Simulation summary

## V_Ge near the fully strained Si₀.₅Ge₀.₅/Si(001) heterointerface, 2.1-Å depth into Si₀.₅Ge₀.₅ relative to interface 1, bonded to 4 Si atoms
DFT-HSE06 results
remark: one site in one model; a nearby site is lower; a lower state of another sort isn't counted; this method missed its lab check
vertical level above valence band of Si0.5Ge0.5 (charge 0 to -1): 0.55 eV
relaxation energy after the vertical transition (charge 0 to -1): 0.19 eV
vertical level above valence band of Si0.5Ge0.5 (charge -1 to 0): 0.18 eV
relaxation energy after the vertical transition (charge -1 to 0): 0.18 eV
mass-weighted displacement ΔQ between the charge states (0/-1): 3.0 amu^½ Å

## ordinary near-interfacial Si–Si bond in a SiO₂-on-Si₀.₅Ge₀.₅(001) stack (Si₀.₅Ge₀.₅ strained to a∥ = a_Si), 1.5 Å into the Si0.5Ge0.5 from interface 1, at a site bonded to 1 Ge + 1 O + 2 Si
DFT-HSE06 results
remark: one site in one model; one charge is only metastable; this method missed its lab check; includes rebonding
vertical level above valence band of Si0.5Ge0.5 (charge -1 to 0): 0.70 eV
relaxation energy after the vertical transition (charge -1 to 0): 0.17 eV
mass-weighted displacement ΔQ between the charge states (0/-1): 13.4 amu^½ Å